Computed values

- an isolated pair of neutral Si and Ag atoms, lowest electronic state found, classical scattering by the repulsive part of the potential, by centre-of-mass energy: scalar-relativistic ωB97M-V (remark: not checked against measurements) σMT(E = 100 eV) 3.67 Å², σMT(E = 300 eV) 2.30 Å², σMT(E = 1000 eV) 1.17 Å², σMT(E = 3000 eV) 0.560 Å²
- Pd–Sn pair (neutral atoms, isolated), lowest electronic state obtained, classical binary collision, repulsive part of the potential only, energy in the centre-of-mass frame: scalar-relativistic MP2 (remark: not checked against measurements) σMT(E = 100 eV) 5.31 Å², σMT(E = 300 eV) 3.47 Å², σMT(E = 1000 eV) 1.94 Å²
- isolated Tc⁰–Tc⁰ atom pair, lowest electronic state obtained, classical binary collision, repulsive part of the potential only, energy in the centre-of-mass frame: scalar-relativistic PBE0 (remark: not checked against measurements) σMT(E = 100 eV) 4.35 Å², σMT(E = 300 eV) 2.96 Å², σMT(E = 1000 eV) 1.76 Å², σMT(E = 3000 eV) 0.942 Å²
- an isolated pair of neutral Al and Sb atoms, lowest electronic state found, classical scattering by the repulsive part of the potential, by centre-of-mass energy: scalar-relativistic PBE0 (remark: not checked against measurements) σMT(E = 100 eV) 3.87 Å², σMT(E = 300 eV) 2.33 Å², σMT(E = 1000 eV) 1.19 Å²
- Ar–Tl pair (neutral atoms, isolated), lowest electronic state obtained, classical binary collision, repulsive part of the potential only, energy in the centre-of-mass frame: scalar-relativistic ωB97M-V (remark: not checked against measurements) σMT(E = 100 eV) 4.78 Å², σMT(E = 300 eV) 2.87 Å², σMT(E = 1000 eV) 1.54 Å², σMT(E = 3000 eV) 0.793 Å²
- B–Rh pair (neutral atoms, isolated), lowest electronic state obtained, classical binary collision, repulsive part of the potential only, energy in the centre-of-mass frame: scalar-relativistic MP2 (remark: not checked against measurements) σMT(E = 100 eV) 2.25 Å², σMT(E = 300 eV) 1.34 Å², σMT(E = 1000 eV) 0.619 Å², σMT(E = 3000 eV) 0.269 Å²
- Hf–Os pair (neutral atoms, isolated), lowest electronic state obtained, classical binary collision, repulsive part of the potential only, energy in the centre-of-mass frame: scalar-relativistic ωB97M-V (remark: not checked against measurements) σMT(E = 100 eV) 4.95 Å², σMT(E = 300 eV) 3.43 Å², σMT(E = 1000 eV) 2.11 Å², σMT(E = 3000 eV) 1.26 Å²
- Y–In pair (neutral atoms, isolated), lowest electronic state obtained, classical binary collision, repulsive part of the potential only, energy in the centre-of-mass frame: scalar-relativistic r²SCAN (remark: not checked against measurements) σMT(E = 100 eV) 5.26 Å², σMT(E = 300 eV) 3.25 Å², σMT(E = 1000 eV) 1.82 Å², σMT(E = 3000 eV) 0.968 Å²
- Si–Ru pair (neutral atoms, isolated), lowest electronic state obtained, classical binary collision, repulsive part of the potential only, energy in the centre-of-mass frame: scalar-relativistic Hartree-Fock (remark: not checked against measurements) σMT(E = 100 eV) 3.69 Å², σMT(E = 300 eV) 2.25 Å², σMT(E = 1000 eV) 1.12 Å², σMT(E = 3000 eV) 0.539 Å²
- Nb–Ir pair (neutral atoms, isolated), lowest electronic state obtained, classical binary collision, repulsive part of the potential only, energy in the centre-of-mass frame: scalar-relativistic PBE0 (remark: not checked against measurements) σMT(E = 100 eV) 4.78 Å², σMT(E = 300 eV) 3.27 Å², σMT(E = 1000 eV) 1.95 Å², σMT(E = 3000 eV) 1.09 Å²
- Be–Os pair (neutral atoms, isolated), lowest electronic state obtained, classical binary collision, repulsive part of the potential only, energy in the centre-of-mass frame: scalar-relativistic ωB97M-V (remark: not checked against measurements) σMT(E = 100 eV) 2.35 Å², σMT(E = 300 eV) 1.33 Å², σMT(E = 1000 eV) 0.630 Å², σMT(E = 3000 eV) 0.279 Å²
- an isolated pair of neutral C and As atoms, lowest electronic state found, classical scattering by the repulsive part of the potential, by centre-of-mass energy: scalar-relativistic PBE0 (remark: not checked against measurements) σMT(E = 100 eV) 2.27 Å², σMT(E = 300 eV) 1.25 Å², σMT(E = 1000 eV) 0.575 Å², σMT(E = 3000 eV) 0.242 Å²
- Cu–Hf pair (neutral atoms, isolated), lowest electronic state obtained, classical binary collision, repulsive part of the potential only, energy in the centre-of-mass frame: scalar-relativistic MP2 (remark: not checked against measurements; less sure, as one determinant describes the pair poorly) σMT(E = 100 eV) 4.06 Å², σMT(E = 300 eV) 2.66 Å²
- C–Ga pair (neutral atoms, isolated), lowest electronic state obtained, classical binary collision, repulsive part of the potential only, energy in the centre-of-mass frame: scalar-relativistic ωB97M-V (remark: not checked against measurements) σMT(E = 100 eV) 2.11 Å², σMT(E = 300 eV) 1.15 Å², σMT(E = 1000 eV) 0.547 Å², σMT(E = 3000 eV) 0.227 Å²
- Cl–Zn pair (neutral atoms, isolated), lowest electronic state obtained, classical binary collision, repulsive part of the potential only, energy in the centre-of-mass frame: scalar-relativistic r²SCAN (remark: not checked against measurements) σMT(E = 100 eV) 3.18 Å², σMT(E = 300 eV) 1.87 Å², σMT(E = 1000 eV) 0.985 Å², σMT(E = 3000 eV) 0.470 Å²
- O–In pair (neutral atoms, isolated), lowest electronic state obtained, classical binary collision, repulsive part of the potential only, energy in the centre-of-mass frame: scalar-relativistic CCSD(T) (remark: not checked against measurements) σMT(E = 100 eV) 2.99 Å², σMT(E = 300 eV) 1.75 Å², σMT(E = 1000 eV) 0.874 Å², σMT(E = 3000 eV) 0.399 Å²